According to DFT (PBEsol), ThSbS in P4/nmm has a formation energy of -1.4 eV/atom.
At the r2SCAN meta-GGA level, AlGaAsSb in P3m1 (remark: doubtful: it includes the strain energy of another functional's geometry) shows a formation energy of -0.4 eV/atom.
At the PET-OMAD-S (machine-learned potential) level, MoZrSi<sub>4</sub> in Cmme shows a formation energy of -0.5 eV/atom.
According to DFT (PBE), Sc<sub>2</sub>Ba<sub>3</sub>S<sub>6</sub> in I4/mmm has a formation energy of -2.1 eV/atom.
At the PET-MAD-S 1.6 (machine-learned potential) level, CdPb2SeTe2 in P3m1 shows a formation energy of -0.4 eV/atom.
When SiO2 (alpha quartz, P3121) is measured, the formation enthalpy is -910.94 kJ/mol. According to MACE-MPA-0 (machine-learned potential), SiO2 in I-4 (remark: doubtful) has a formation energy of -3.0 eV/atom.
According to SCAN, Y4P2Te3 in P-43m (remark: doubtful: it includes the strain energy of another functional's geometry) has a formation energy of -1.0 eV/atom.
At the DFT (PBE) level, ordered HgS<sub>0.75</sub>Se<sub>0.25</sub> in P3m1 shows a formation energy of -0.2 eV/atom.
At the SevenNet-l3i5 (machine-learned potential) level, RuTiBa<sub>2</sub>O<sub>6</sub> in P4/mmm shows a formation energy of -2.4 eV/atom.
According to rev-vdW-DF2, MoSnPtS<sub>6</sub> in P3m1 has a formation energy of -0.5 eV/atom.
According to DFT (PBEsol), CrNb<sub>2</sub>N<sub>3</sub> in P-6m2 has a formation energy of -1.1 eV/atom.
According to DFT-LDA, ordered Zr<sub>0.5</sub>Ti<sub>0.5</sub>S<sub>2</sub> in P-3m1 (remark: doubtful: it includes the strain energy of another functional's geometry) has a formation energy of -1.6 eV/atom.
According to DFT (PBEsol), MoZrN<sub>2</sub> in P-3m1 has a formation energy of -1.0 eV/atom.
At the MACE-MPA-0 (machine-learned potential) level, SnHfS<sub>4</sub> in Cmmm shows a formation energy of -0.8 eV/atom.
At the SevenNet-0 (machine-learned potential) level, Al<sub>2</sub>V in I4/mmm (remark: not the ground state; doubtful: it relaxed to a cell whose proportions differ from the given one's by over 8%) shows a formation energy of -0.2 eV/atom.
At the r2SCAN+D3(BJ) level, Cs2S3 in Cmc21 (remark: doubtful: it includes the strain energy of another functional's geometry) shows a formation energy of -1.1 eV/atom.
At the DFT-LDA level, Cd<sub>3</sub>Os<sub>4</sub>Si<sub>3</sub> in C2/m shows a formation energy of 0.0 eV/atom.
According to DFT (PBEsol), A15 Ta3Ge in Pm-3n has a formation energy of -0.2 eV/atom.
At the PET-OMat-S (machine-learned potential) level, ordered Cs<sub>0.5</sub>K<sub>0.5</sub>Au in P4/mmm shows a formation energy of -0.3 eV/atom.
At the DFT (PBEsol) level, Mn<sub>2</sub>Y<sub>2</sub>O<sub>3</sub>S<sub>3</sub> in P-4m2 shows a formation energy of -1.8 eV/atom.
At the SevenNet-l3i5 (machine-learned potential) level, Pt<sub>6</sub>CoMn in P4mm shows a formation energy of -0.2 eV/atom.
According to r2SCAN meta-GGA, InGaAl2O6 in P-3m1 (remark: doubtful: it includes the strain energy of another functional's geometry) has a formation energy of -2.6 eV/atom.
According to DFT (PBE), AlInO<sub>3</sub> in R-3c has a formation energy of -2.2 eV/atom.
At the DFT (PBEsol) level, Al<sub>3</sub>PAsSb in P3m1 shows a formation energy of -0.3 eV/atom.